Relaxed structures from a DFT study of the step AlMe3 → AlMe2* + Me* on bare Rh(111)

They can include metastable forms, forms that only their symmetry keeps from distorting, and reference structures, such as a clean host or a free molecule. Many lattices were held, and may come from another functional. Learned potentials proposed many of the starting structures, and made any amorphous part.

A slab (1 Al, 3 C, 9 H and 64 Rh atoms), relaxed in r2SCAN+rVV10 with the first 32 atoms held:
77
Lattice="10.7142 0 0 -5.3571 9.2788 0 0 0 21" pbc="T T F"
Rh 0 1.546 4.75
Rh 2.679 1.546 4.75
Rh 5.357 1.546 4.75
Rh 8.036 1.546 4.75
Rh -1.339 3.866 4.75
Rh 1.339 3.866 4.75
Rh 4.018 3.866 4.75
Rh 6.696 3.866 4.75
Rh -2.679 6.186 4.75
Rh 0 6.186 4.75
Rh 2.679 6.186 4.75
Rh 5.357 6.186 4.75
Rh -4.018 8.506 4.75
Rh -1.339 8.506 4.75
Rh 1.339 8.506 4.75
Rh 4.018 8.506 4.75
Rh 1.339 0.773 6.937
Rh 4.018 0.773 6.937
Rh 6.696 0.773 6.937
Rh 9.375 0.773 6.937
Rh 0 3.093 6.937
Rh 2.679 3.093 6.937
Rh 5.357 3.093 6.937
Rh 8.036 3.093 6.937
Rh -1.339 5.413 6.937
Rh 1.339 5.413 6.937
Rh 4.018 5.413 6.937
Rh 6.696 5.413 6.937
Rh -2.679 7.732 6.937
Rh 0 7.732 6.937
Rh 2.679 7.732 6.937
Rh 5.357 7.732 6.937
Rh 2.688 0.005 9.082
Rh 5.349 0.025 9.106
Rh 8.026 0.008 9.09
Rh 10.709 0.005 9.091
Rh 1.339 2.33 9.082
Rh 4.018 2.325 9.139
Rh 6.678 2.33 9.094
Rh 9.356 2.313 9.125
Rh 0.006 4.637 9.094
Rh 2.691 4.624 9.113
Rh 5.344 4.626 9.11
Rh 8.024 4.64 9.095
Rh -1.34 6.971 9.095
Rh 1.34 6.965 9.093
Rh 4.014 6.958 9.087
Rh 6.692 6.962 9.093
Rh 6.708 3.917 11.238
Rh 2.658 6.199 11.241
Rh 5.363 6.208 11.237
Rh 1.329 8.464 11.231
Rh 4.026 8.498 11.242
Rh -0.002 1.546 11.251
Rh 2.631 1.529 11.254
Rh 8.053 1.567 11.315
Rh -1.334 3.884 11.251
Rh 1.314 3.872 11.257
Rh -2.672 6.201 11.254
Rh -0.011 6.192 11.252
Rh -4.023 8.516 11.256
Rh -1.35 8.508 11.257
Rh 5.427 1.528 11.443
Rh 4.01 3.924 11.472
H 7.818 1.432 13.133
C 6.655 1.504 13.171
Al 3.837 2.179 13.228
H 4.247 5.48 13.494
C 4.067 4.402 13.585
H 6.419 0.613 13.763
H 6.537 2.402 13.79
H 4.903 4.035 14.2
H 3.132 4.307 14.155
H 3.666 0.452 15.08
C 3.681 1.546 15.063
H 2.747 1.895 15.515
H 4.505 1.886 15.7

A slab (1 Al, 3 C, 9 H and 64 Rh atoms), relaxed in rev-vdW-DF2 with the first 32 atoms held:
77
Lattice="10.7142 0 0 -5.3571 9.2788 0 0 0 21" pbc="T T F"
Rh 0 1.546 4.75
Rh 2.679 1.546 4.75
Rh 5.357 1.546 4.75
Rh 8.036 1.546 4.75
Rh -1.339 3.866 4.75
Rh 1.339 3.866 4.75
Rh 4.018 3.866 4.75
Rh 6.696 3.866 4.75
Rh -2.679 6.186 4.75
Rh 0 6.186 4.75
Rh 2.679 6.186 4.75
Rh 5.357 6.186 4.75
Rh -4.018 8.506 4.75
Rh -1.339 8.506 4.75
Rh 1.339 8.506 4.75
Rh 4.018 8.506 4.75
Rh 1.339 0.773 6.937
Rh 4.018 0.773 6.937
Rh 6.696 0.773 6.937
Rh 9.375 0.773 6.937
Rh 0 3.093 6.937
Rh 2.679 3.093 6.937
Rh 5.357 3.093 6.937
Rh 8.036 3.093 6.937
Rh -1.339 5.413 6.937
Rh 1.339 5.413 6.937
Rh 4.018 5.413 6.937
Rh 6.696 5.413 6.937
Rh -2.679 7.732 6.937
Rh 0 7.732 6.937
Rh 2.679 7.732 6.937
Rh 5.357 7.732 6.937
Rh 2.685 0.004 9.094
Rh 5.348 0.025 9.119
Rh 8.028 0.009 9.101
Rh 10.708 0.006 9.101
Rh 1.336 2.329 9.094
Rh 4.019 2.326 9.149
Rh 6.678 2.329 9.108
Rh 9.357 2.317 9.133
Rh 0.004 4.638 9.106
Rh 2.69 4.625 9.126
Rh 5.343 4.628 9.12
Rh 8.024 4.642 9.108
Rh -1.341 6.971 9.108
Rh 1.338 6.964 9.102
Rh 4.013 6.96 9.095
Rh 6.69 6.963 9.104
Rh 1.332 8.469 11.248
Rh -0.004 1.548 11.269
Rh 2.63 1.531 11.264
Rh 8.052 1.565 11.327
Rh -1.335 3.887 11.27
Rh 1.317 3.87 11.278
Rh 6.706 3.913 11.257
Rh -2.675 6.204 11.275
Rh -0.009 6.192 11.271
Rh 2.661 6.2 11.256
Rh 5.363 6.208 11.254
Rh -4.023 8.516 11.275
Rh -1.35 8.51 11.277
Rh 4.025 8.501 11.26
Rh 5.425 1.529 11.46
Rh 4.012 3.92 11.487
H 7.822 1.437 13.177
C 6.657 1.51 13.204
Al 3.817 2.162 13.263
H 4.326 5.513 13.507
C 4.103 4.433 13.595
H 6.405 0.612 13.795
H 6.525 2.42 13.817
H 4.934 4.031 14.209
H 3.157 4.369 14.166
C 3.647 1.569 15.122
H 3.618 0.467 15.153
H 2.706 1.941 15.562
H 4.478 1.913 15.758

A slab (1 Al, 3 C, 9 H and 64 Rh atoms), relaxed in PBEsol with the first 32 atoms held:
77
Lattice="10.7142 0 0 -5.3571 9.2788 0 0 0 21" pbc="T T F"
Rh 0 1.546 4.75
Rh 2.679 1.546 4.75
Rh 5.357 1.546 4.75
Rh 8.036 1.546 4.75
Rh -1.339 3.866 4.75
Rh 1.339 3.866 4.75
Rh 4.018 3.866 4.75
Rh 6.696 3.866 4.75
Rh -2.679 6.186 4.75
Rh 0 6.186 4.75
Rh 2.679 6.186 4.75
Rh 5.357 6.186 4.75
Rh -4.018 8.506 4.75
Rh -1.339 8.506 4.75
Rh 1.339 8.506 4.75
Rh 4.018 8.506 4.75
Rh 1.339 0.773 6.937
Rh 4.018 0.773 6.937
Rh 6.696 0.773 6.937
Rh 9.375 0.773 6.937
Rh 0 3.093 6.937
Rh 2.679 3.093 6.937
Rh 5.357 3.093 6.937
Rh 8.036 3.093 6.937
Rh -1.339 5.413 6.937
Rh 1.339 5.413 6.937
Rh 4.018 5.413 6.937
Rh 6.696 5.413 6.937
Rh -2.679 7.732 6.937
Rh 0 7.732 6.937
Rh 2.679 7.732 6.937
Rh 5.357 7.732 6.937
Rh 2.685 0.003 9.066
Rh 5.347 0.022 9.087
Rh 8.028 0.009 9.075
Rh 10.707 0.005 9.072
Rh 1.335 2.329 9.068
Rh 4.018 2.327 9.113
Rh 6.679 2.33 9.077
Rh 9.356 2.315 9.1
Rh 0.004 4.637 9.074
Rh 2.689 4.625 9.094
Rh 5.345 4.629 9.09
Rh 8.024 4.641 9.075
Rh -1.341 6.971 9.075
Rh 1.338 6.965 9.072
Rh 4.013 6.96 9.069
Rh 6.689 6.963 9.075
Rh -0.006 1.547 11.212
Rh 2.627 1.526 11.212
Rh -1.335 3.887 11.208
Rh 1.312 3.87 11.218
Rh 6.712 3.915 11.199
Rh -2.674 6.203 11.211
Rh -0.011 6.191 11.21
Rh 2.654 6.201 11.2
Rh 5.365 6.21 11.202
Rh -4.023 8.516 11.214
Rh -1.353 8.505 11.218
Rh 1.331 8.463 11.193
Rh 4.026 8.498 11.205
Rh 8.048 1.561 11.281
Rh 5.422 1.524 11.369
Rh 4.012 3.925 11.39
H 7.871 1.446 13.064
C 6.678 1.518 13.064
Al 3.856 2.196 13.178
H 4.388 5.521 13.38
C 4.15 4.439 13.468
H 6.448 0.62 13.666
H 6.557 2.426 13.688
H 4.987 4.031 14.076
H 3.215 4.392 14.06
C 3.719 1.63 15.043
H 3.664 0.53 15.09
H 2.8 2.033 15.503
H 4.577 1.963 15.653
